First-principles data

compound & system & theory & remark & result \\
\hline
[CoF$_3$(OH)(H$_2$O)$_2$]⁻ dissolved in water & octahedral, spin multiplicity 1 & ωB97M-V/SMD//B3LYP-D4 with no outer waters & a species may have a lower form & intrinsic atomic orbital charge on Co 1.56 e; mean intrinsic atomic orbital charge per F ligand -0.74 e; mean intrinsic atomic orbital charge per water ligand 0.14 e; intrinsic atomic orbital charge on the hydroxide ligand -0.61 e; intrinsic atomic orbital charge on the most positive H 0.433 e \\
[Co(C$_6$H$_5$O$_7$)(H$_2$O)$_3$]⁻ dissolved in water & octahedral, quartet, ligand bound by 1 alcohol OH and 2 carboxyl O, protonated at coordinated alcohol O; ligand, in any protonation state: citrate & ωB97M-V/SMD//B3LYP-D4 with no outer waters & - & intrinsic atomic orbital charge on Co 1.41 e; intrinsic atomic orbital charge on the citrate ligand -2.66 e; mean intrinsic atomic orbital charge per water ligand 0.08 e; intrinsic atomic orbital charge on the most positive H 0.433 e; spin population on Co 2.78 \\
[Co(NH$_3$)$_4$(H$_2$O)$_2$]²⁺ in aqueous solution & octahedral quartet, three unpaired electrons & ωB97M-V/SMD//B3LYP-D4 with no outer waters & - & intrinsic atomic orbital charge on Co 1.38 e; mean intrinsic atomic orbital charge per ammonia ligand 0.12 e; mean intrinsic atomic orbital charge per water ligand 0.07 e; intrinsic atomic orbital charge on the most positive H 0.428 e; spin population on Co 2.77 \\
[Co(C$_6$H$_4$N$_3$)(H$_2$O)$_5$]+ (solvent: water) & octahedral, quartet, ligand bound by 1 ring N; ligand, in any protonation state: benzotriazole & ωB97M-V/SMD//B3LYP-D4 with no outer waters & - & intrinsic atomic orbital charge on Co 1.42 e; intrinsic atomic orbital charge on the benzotriazole ligand -0.74 e; mean intrinsic atomic orbital charge per water ligand 0.07 e; intrinsic atomic orbital charge on the most positive H 0.436 e; spin population on Co 2.79 \\
[Co(H$_2$O)$_6$]²⁺ in aqueous solution & octahedral quartet, three unpaired electrons & ωB97M-V/SMD//B3LYP-D4 with no outer waters & - & intrinsic atomic orbital charge on Co 1.44 e; mean intrinsic atomic orbital charge per water ligand 0.09 e; intrinsic atomic orbital charge on the most positive H 0.436 e; spin population on Co 2.80 \\
[Co(H$_2$NSO$_3$)(H$_2$O)$_5$]+ (solvent: water) & octahedral, quartet, ligand bound by 1 amide N; ligand, in any protonation state: sulfamate & ωB97M-V/SMD//B3LYP-D4 with no outer waters & - & intrinsic atomic orbital charge on Co 1.43 e; intrinsic atomic orbital charge on the H2NSO3 ligand -0.77 e; mean intrinsic atomic orbital charge per water ligand 0.07 e; intrinsic atomic orbital charge on the most positive H 0.435 e; spin population on Co 2.80 \\
aqueous [Co(C2H3O2)(H2O)5]²⁺ & octahedral, singlet, ligand bound by 1 carboxyl O; ligand, in any protonation state: acetate & ωB97M-V/SMD//B3LYP-D4 with no outer waters & - & intrinsic atomic orbital charge on Co 1.50 e; intrinsic atomic orbital charge on the acetate ligand -0.50 e; mean intrinsic atomic orbital charge per water ligand 0.20 e; intrinsic atomic orbital charge on the most positive H 0.455 e \\